O1-NiO2 (P-3m1), +3.38% shear strain between [11-20] and [1-100] by r2SCAN+D3(BJ) (remark: doubtful) => m_h* (harmonic average over directions) 3.057 m0